Task: estimate the r2SCAN result for MgTi4Ni5 (P4/mmm).
Answer: wavelength (dip in reflectance) 650 nm and reflectance (dip in reflectance) 34 %

Task: estimate the r2SCAN+rVV10 result for Sr2In3Bi2 (C2/m).
Answer: wavelength (dip in reflectance) 520 nm and reflectance (dip in reflectance) 53 %

Q: What does r2SCAN+rVV10 give for AgCoTe2 (R-3m)?
A: The wavelength (dip in reflectance) is 500 nm and the reflectance (dip in reflectance) is 36 %.

Task: estimate the r2SCAN result for BaCu8P4 (I4/m).
Answer: wavelength (dip in reflectance) 580 nm and reflectance (dip in reflectance) 37 %

Task: estimate the r2SCAN+rVV10 result for Y4BiPSe2 (P2/m).
Answer: wavelength (dip in reflectance) 740 nm and reflectance (dip in reflectance) 22 %

Q: What does r2SCAN give for HfTiN2 (P4/mmm)?
A: The wavelength (dip in reflectance) is 400 nm and the reflectance (dip in reflectance) is 9 %.

Q: What does r2SCAN give for La2IrZn2 (C2/m)?
A: The wavelength (dip in reflectance) is 500 nm and the reflectance (dip in reflectance) is 43 %.

Task: estimate the r2SCAN result for Sc4Pt2In5 (P2/m).
Answer: wavelength (dip in reflectance) 410 nm and reflectance (dip in reflectance) 46 %

Q: What does r2SCAN+rVV10 give for NaCuScTe3 (P21/m)?
A: The wavelength (dip in reflectance) is 410 nm and the reflectance (dip in reflectance) is 23 %.

Task: estimate the r2SCAN result for USbS (P4/nmm).
Answer: wavelength (dip in reflectance) 480 nm and reflectance (dip in reflectance) 31 %

Task: estimate the r2SCAN result for In2Sn7 (P-31m).
Answer: wavelength (dip in reflectance) 740 nm and reflectance (dip in reflectance) 83 %

Q: What does r2SCAN give for TiVMn2 (P4/mmm)?
A: The wavelength (dip in reflectance) is 520 nm and the reflectance (dip in reflectance) is 46 %.